## cubic Sc2O3 (space group Ia-3), temperature: 900, bands: hse06, carriers: electrons, doping: 19
phonons at Γ and the response to a field (r2SCAN) results
low-frequency dielectric constant used as input to AMSET: 15.6
effective polar phonon energy: 86 meV

## copper gold niobium telluride CuAu2NbTe4 (space group P-42m, tetragonal), temperature: 600, bands: hse06, carriers: electrons, doping: 19
phonons at Γ and the response to a field (r2SCAN) results
low-frequency dielectric constant used as input to AMSET: 10.2
effective polar phonon energy: 12 meV

## CdSbAs (space group I212121, orthorhombic), temperature: 600, bands: hse06, carriers: holes, doping: 19
phonons at Γ and the response to a field (r2SCAN+rVV10) results
low-frequency dielectric constant used as input to AMSET: 22.5
effective polar phonon energy: 11 meV

## hafnium tin telluride HfSnTe3 (space group Fddd, orthorhombic), temperature: 600, bands: hse06, carriers: holes, doping: 19
phonons at Γ and the response to a field (r2SCAN) results
low-frequency dielectric constant used as input to AMSET: 29.8
effective polar phonon energy: 16 meV